First-principles data

TASK run on Mg3ZnS3Te [R3m], fixed Cd3ZnS3Te cell finished: theoretical smallest direct gap = 3.484 eV
r2SCAN run on Cu2Sc2SO3 [Cm] finished: theoretical smallest direct gap = 1.754 eV
HSE06 run on Ca2NI [P6_3/mmc], biaxially strained by +3% in the (10-10) plane finished: theoretical smallest direct gap = 3.159 eV
HSE06 run on KNaS [Pnma], fixed KCuS cell finished: theoretical smallest direct gap = 2.741 eV
LDA+SOC run on InBPSb [R3m], -1.5% uniaxial strain along [0001], other dimensions held finished: theoretical smallest direct gap = 0.444 eV
GW (G0W0 from HSE06) run on SbBr3 [P-1], pressure: 2 GPa finished: theoretical smallest direct gap = 3.171 eV
M11 run on Sc2GaAlN4 [I-4], +2.4% biaxial strain in the (001) plane finished: theoretical smallest direct gap = 9.230 eV
HSE06 run on In2S3 [C2/m], biaxially strained by +1% in the (001) plane finished: theoretical smallest direct gap = 1.858 eV [lab value: unstrained In2S3 (β, I41/amd): smallest direct gap = 2.0 eV (300 K, optical)]
LDA run on Zn2PN3 [Cmc21] finished: theoretical smallest direct gap = 3.915 eV
LDA run on KPdO6Br [P312] finished: theoretical smallest direct gap = 1.306 eV
HSE06 run on CoSF [P3m1], fixed IrSF cell finished: theoretical smallest direct gap = 2.878 eV
HISS run on Li2In2Se3Te [C2] finished: theoretical smallest direct gap = 2.700 eV
DD-RSH-CAM run on Y2SSe2 [R-3m] finished: theoretical smallest direct gap = 3.357 eV
HSE06 run on MgLa2TiO6 [C2/m], under uniaxial strain of +2.4% in the [001] direction, other dimensions fixed finished: theoretical smallest direct gap = 4.887 eV
HSE12 run on AuAlS2 [P3m1] finished: theoretical smallest direct gap = 2.777 eV
r2SCAN run on BaSeCl [Immm] finished: theoretical smallest direct gap = 1.958 eV
GW (G0W0 from HSE06) run on Cd3SnS2Te2 [P3m1], at 6 GPa finished: theoretical smallest direct gap = 1.339 eV
HSE06 run on Ba4N2ClI [R-3m] finished: theoretical smallest direct gap = 1.979 eV
LDA run on Al5AsSb4 [R3m], +3% uniaxial strain along [1-100] finished: theoretical smallest direct gap = 0.209 eV
DSH run on PoAlGaO4 [I-4m2] finished: theoretical smallest direct gap = 3.258 eV
DD-r²SCANH run on 4H-SnS2 finished: theoretical smallest direct gap = 2.621 eV [lab value: SnS2 (CdI2 type (C6), P-3m1): smallest direct gap = 2.88 eV (direct transition, optical absorption)]
GW (G0W0 from r²SCAN) run on Ga2AlAs3 [I-4m2], on the lattice of Ga2AlP3 finished: theoretical smallest direct gap = 2.138 eV
MS-B86bl run on CsLi2Au3Br6 [C2/m] finished: theoretical smallest direct gap = 2.885 eV
SCAN0 run on CsAlH4 [F-43m] finished: theoretical smallest direct gap = 6.611 eV
vdW-DF3-opt2 run on Rb2ZrClI3Br2 [Cm], under uniaxial strain of +1% in the [001] direction finished: theoretical smallest direct gap = 1.857 eV
HSE06 run on Cs2MgSnTe4 [I-42m] finished: theoretical smallest direct gap = 2.237 eV, hole mass (harmonic mean over directions) = 0.580 m_e
HSE06 run on Cu2HfSTe2 [C2/m] finished: theoretical smallest direct gap = 1.218 eV
r²SCAN+rVV10 run on CdZn3Ge2O8 [R-3m] finished: theoretical smallest direct gap = 1.783 eV
HSE06 run on MgZn7S7Se [P3m1], fixed CdZn7S7Se cell finished: theoretical smallest direct gap = 2.863 eV
HISS run on Mg3Nb2O8 [C2/m], -3% uniaxial strain along [001] finished: theoretical smallest direct gap = 7.036 eV, energy relative to the unstrained cell = 5.212 meV/atom, uniaxial stress, positive in tension = -4.724 GPa
mTASK run on delafossite AgAlO2 [R-3m], pressure: 3 GPa finished: theoretical smallest direct gap = 3.915 eV
r²SCANh run on CsCdP [P4/nmm] finished: theoretical smallest direct gap = 1.232 eV